At the HSE06 hybrid DFT level, Al1 Au1 Se4 Si1 [#82] shows a theoretical band gap of 2.23 eV.
At the rev-vdW-DF2 level, Se4 Te2 Ti2 Zr1 [#164] (lattice fixed to that of Hf2ZrSe4Te2) shows a density of states within about 0.2 eV of the Fermi level of 0.342 states/eV per atom.
At the r²SCAN+D3(BJ) level, C6H6AlIO2 [#2] (remark: doubtful) shows an electron effective mass of 4.32 electron masses.
According to rev-vdW-DF2, gold(III) chloride (AuCl3) [#14] has a theoretical smallest direct gap of 1.119 eV.
At the DFT-LDA level, Ge1 La1 Mn1 [#59] (↑↓↑↓ spin order) (remark: doubtful: it includes the strain energy of another functional's geometry) shows an energy relative to the parallel start of -5.598 meV per Mn atom.
According to GGA-PBEsol, ordered Ta2.5Nb1.5N3 [#12] has an elastic Debye temperature of 509.9 K.
At the r2SCAN meta-GGA level, K1 La1 Nb2 O6 [#121] shows a volume of 13.0 Å³ per atom.
According to r2SCAN meta-GGA, SrMg2Ti2O7 [Cm] (Cm order with 50% unlike pairs) has a volume of 11.3 Å³ per atom.